## Sc$_{6}$InAl$_{5}$ [C2/m, monoclinic], Cd-on-Al substitution (CdAl) (site 3 of 3), site fraction 1/10
SCAN results
density of states within about 0.4 eV of the Fermi level: 0.516 states/eV per atom

## Cu2Al3 [P-3m1]
DFT-PBEsol results
density of states within about 0.4 eV of the Fermi level: 0.261 states/eV per atom

## TiB [Pnma]
N12 results
density of states within about 0.4 eV of the Fermi level: 0.571 states/eV per atom

## YbAgBi [P6$_{3}$mc, hexagonal], Pb-on-Bi substitution (PbBi), site fraction 1/12
optB86b-vdW results
remark: doubtful
density of states within about 0.4 eV of the Fermi level: 0.123 states/eV per atom

## Ta$_{5}$V$_{5}$Si$_{6}$ [Amm2, orthorhombic], neutral N interstitial defect (N$_{\mathrm{i}}$), 32-atom simulation cell
DFT-PBEsol results
density of states within about 0.4 eV of the Fermi level: 0.625 states/eV per atom

## D022 TiAl3 [I4/mmm], Zr substituting for Al (site 1 of 2), 1 in 27
DFT-r2SCAN results
density of states within about 0.4 eV of the Fermi level: 0.447 states/eV per atom

## Zr$_{3}$Fe$_{2}$Cu [P4/mmm, tetragonal]
N12 results
density of states within about 0.4 eV of the Fermi level: 0.845 states/eV per atom

## TiRh$_{6}$Al$_{5}$ [Cmmm, orthorhombic], neutral vacancy on the Rh sublattice (VRh) (next to 7 Al and 1 Ti), 36-atom simulation cell
r2SCAN-L results
density of states within about 0.4 eV of the Fermi level: 0.379 states/eV per atom